DFT-HSE06 predicts that Mn₂TaS₄ (C2/m, No. 12) has a calculated VBM–CBM gap of 0.00 eV.